compound & symmetry & case & functional & remark & result \\
\hline
GaF3(01-12) with one added GaF3 unit & - & ligand transfer F* + SiCl2(CH3)2 → Cl* + SiFCl(CH3)2, which hands Cl to the added Ga atom (originally bonded to 6 F), 2.01 nm² cell & r2SCAN+rVV10 & not checked against measurements; the product has a lower form & ΔE$_r$ from isolated reactants to desorbed products -0.46 eV \\
monoclinic HfO$_2$ & - & sulfur on the oxygen site neighboring lutetium on the hafnium site, charge 0, spin 1/2, on the O site with 3 Hf at a mean 2.08 Å, about C1 symmetry, nucleus: Hf with 6 O at 2.07 to 2.19 Å and 1 S at 2.46 Å, 2.46 Å from the atom with the most spin & PBEsol on HSE06 geometries & this charge is never the stable one & spin density integrated over the atom's Voronoi cell 0.002 electrons \\
alpha-cristobalite SiO$_2$ (101) surface carrying 4.9 × 10¹⁴ single silanols/cm² & - & band of the antisymmetric N-H stretch of NH2 bonded to N and Ru (one mode per cell) at the reacting site after the step O-Ru(EtCp)* + N2H4 → O-Ru(NHNH2)* + EtCpH (earlier: Ru(EtCp)(dmpd) binds at O-H and loses dmpd as Hdmpd; dmpd = 2,4-dimethylpentadienyl), lateral cell size 1.6 nm² & PBEsol & such values missed their lab check in r2SCAN+rVV10; the product may have lower forms & band position (harmonic approximation) 3387 cm-1 \\
an extra He atom in amorphous WSi2 & - & in one cell, at the most stable site, with nearby atoms Si 2.41, Si 2.53, Si 2.55, Si 2.69, Si 2.70, Si 2.71, W 2.95, W 3.05, W 3.32, W 3.44, W 3.50 Å away & r2SCAN & a most stable site has a host atom moved to another place, and a lower one may have been missed; a learned potential made the glass & AIM charge of He -0.09 e; approximate V̄_He per atom 6.5 Å3; max. displacement u$_{max}$ of the host atoms (reached by W) 3.20 angstrom \\
gaseous Cu(hfac)2 & - & name: bis(hexafluoroacetylacetonato)copper & ωB97M-V//ωB97X-D3(BJ) & - & C 2p AO contribution to the ionized MO (vertical ionization) 52 %; O 2p AO contribution to the ionized MO (vertical ionization) 41 %; r.m.s. radius of the orbital that loses an electron on vertical ionisation 2.1 angstrom \\
aqueous reaction in which a water molecule cleaves the B-O bond of B(OH)$_2$-OSi(OH)$_3$ (model cluster for borosilicate glass) & - & microsolvated by 6 additional waters, in pure water, associative channel & ωB97M-V/SMD//B3LYP-D4 & this method missed its lab check & free energy of the product complex with respect to the isolated reactants at 25 °C 9.7 kJ mol⁻¹ \\
GaN & P6$_3$mc & Sc replacing Ga at an edge-type threading dislocation with an a-type Burgers vector, Burgers vector 1/3⟨11-20⟩, line along [0001], glide plane (1-100), core structure: 8 ring, one defect per 10.4 Å of line & r2SCAN & this method missed its lab check in Si; the clean core has a lower form, which was corrected for; the core shifts or is rebuilt, so it depends on the defects' spacing & defect–dislocation binding energy for q = 0, positive for attraction 1.80 eV \\
hcp Co & P6$_3$/mmc & vacancy-mediated vanadium diffusion on the cobalt sublattice, path: the lowest for long-range travel & RPBE & a rival form or path lies close; this method missed its lab check & lowest principal component of the activation elastic dipole tensor, transition state minus the orientation average of the ground state (positive if the crystal expands) -1.5 eV; middle eigenvalue of ΔP = P$_{saddle}$ − ⟨P$_{ground}$ state⟩, with ⟨ ⟩ the average over orientations (positive for lattice expansion) 2.9 eV; maximum eigenvalue of the elastic dipole difference P$_{saddle}$ − ⟨P$_{gs}$⟩, with ⟨ ⟩ the average over orientations (positive = expansive) 6.1 eV \\
amorphous InGaZnO4 with 6.9 OH per nm² & - & band of the umbrella of CH3 bonded to Ga (one mode per cell) at the reacting site after the step O-GaMe2* + H2O → O-GaMe(OH)* + CH4 (earlier: GaMe3 binds at O-H and loses Me as CH4), 1.2 nm² cell & PBEsol & not checked against measurements; one small patch, and a learned potential made the glass; the product may have lower forms; rough, from few k-points & in-plane infrared intensity I$_x$ + I$_y$ per cell 0.1 km/mol \\
hexagonal CdS & - & interstitial lithium atom & DD-RSH-CAM & - & nearest-neighbour Li–S distance, charge state +1 2.45 angstrom \\
bare RuAl(110) & - & Cl atom (bonded to Nb) of intact adsorbed NbCl5, coverage 1.00 per nm² & r2SCAN ΔSCF on r2SCAN+rVV10 geometries & not checked against measurements; at best metastable, as a reacted form is lower & initial-state part of the Cl 2p3/2 shift (relative to Cl bonded to Nb in gaseous NbCl5, a mean over 5 such atoms, after adding the adsorbate-free surface's work function) -1.86 eV \\
HF-modified α-Al$_2$O$_3$(1$\bar{1}$02) (4.1 molecules/nm² adsorbed on the bare surface) & - & lateral cell area of 1.22 nm² & r2SCAN+rVV10 & - & average Bader charge, before surface modification, on surface Al atoms that receive 1 added F 2.58 e; mean QTAIM (Bader) atomic charge of surface Al in the modified surface, 1 added F attached 2.61 e; mean Al–O back-bond length before modification, for back bonds that stay intact, surface Al bonded to 1 of the added F 1.869 angstrom; ⟨d(Al–O)⟩ of the intact back bonds after modification for surface Al bonded to 1 of the added F atoms 1.965 angstrom \\